Chevrel-phase SrMo6Se8: theory against experiment

Lattice constant a
- measured: 9.51 Å (rhombohedral, hexagonal axes)
- calculated, r²SCAN: 9.654 Å

Lattice constant c
- measured: 12.07 Å (rhombohedral, hexagonal axes)
- calculated, r²SCAN: 12.14 Å